We ran HSE on vanadium at the Al position in alpha-Al₂O₃ (defect charge of +2) and found that its V–O interatomic distance (3 closest O neighbours) is 1.76 Å, its force constant k of the V–O stretch (3 nearest O atoms) is 16.6 eV/Å², its V–O distance (4th to 6th nearest O atoms) is 1.99 Å and its radial spring constant between vanadium and the 4th to 6th closest oxygen atoms is 2.3 eV/Å².